Calculated properties

Task: estimate the rev-vdW-DF2 result for the loss of one H atom from adsorbed CH2NH to the Si/Ti-terminated Ti5Si3(0001) surface, leaving CH2N* and H* (remark: the program warned about an electronic state).
Answer: N-H bond length in the transition state (breaking bond) 1.32 angstrom, magnitude of the imaginary frequency at the transition state in the rigid-slab approximation 1125 cm⁻¹, net Bader charge of the adsorbate at the transition state -1.18 e and zero-point energy correction to the forward activation energy -0.18 eV